* amorphous multicomponent oxide with In, Ga and Zn cations in a mole ratio of 5:1:6, O atom (bonded to 2 In and 1 Ga at 1.81 to 2.13 Å), no defects, quench #6: LAK on r2SCAN geometries (remark: such values missed their lab check; a learned potential made the glass) ¹⁷O NMR quadrupolar coupling parameter C_Q 4.31 MHz
* antipolar Pbca phase of ZrO2 with La substituted on 6.25% of the cation sites and 1.56% of the O sites vacant for charge compensation, coherent with the (001) plane of the polar phase at -2% biaxial strain, in its own most stable orientation, one SQS supercell (Zr30La2O63): r2SCAN+rVV10 average AIM (Bader) charge of La 2.14 e, average AIM (Bader) charge of Zr 2.68 e, average AIM (Bader) charge of O -1.34 e
* 4H-silicon carbide (P63mc, no. 186), As interstitial, 4H, q=0, 1 unpaired electron(s): PBEsol (partly with r2SCAN force constants) + T-matrix (remark: not checked against measurements; leaves out scattering by the defect's spin or reorientation; from a small supercell, whose images affect the defect strongly; rough, as a distortion around the defect is nearly unstable) frequency of the lowest phonon-scattering resonance, sharp or broad, determined from scattering phase shifts 4.2 THz
* GaP(110), otherwise clean, reaction CH3* + H* → CH4(g) (recombinative desorption) at two top atoms that face each other across a trough (Ga-CH3 and P-H), cell area 1.25 nm²: RPBE//r2SCAN+rVV10 (remark: not checked against measurements) energy of the separated products relative to the initial state -0.78 eV, energy change to the adsorbed products, before desorption -0.63 eV, desorption energy of the gas-phase product -0.15 eV